crystal	system	theory	remark	initial-state part of BE(Ti 2p3/2) − BE(substrate Ti 2p3/2) [eV]
pristine (101) facet of anatase TiO<sub>2</sub>	surface Ti atom (bonded to 5 O, and to F of the adsorbate; 0.6 Å below the adsorbate-free surface's top heavy atom) beside reacted ClF3 (split into ClF2 (on O) and F (on Ti)), adsorbed at an areal density of 0.86/nm²	r2SCAN ΔSCF on r2SCAN+rVV10 geometries	its lab check passed, but had no case like this; other products may be lower; less sure for a transition metal in a compound	0.17